First-principles data

At the r2SCAN+rVV10 level, perovskite CaTiO3 with 1 Mg for Ti and 2 Nb for Ti in 8 formula units (lowest arrangement found, stress-free, space group P1) (remark: not checked against measurements) shows a ⟨Nb–X⟩ bond length of 1.976 Å, a smallest nearest-neighbor distance around Nb of 1.926 Å, an effective number of nearest neighbors around Nb of 5.9, a maximum atomic displacement of Nb relative to its ideal position of 0.02 Å and a maximum atomic displacement of O relative to its ideal position of 0.53 Å.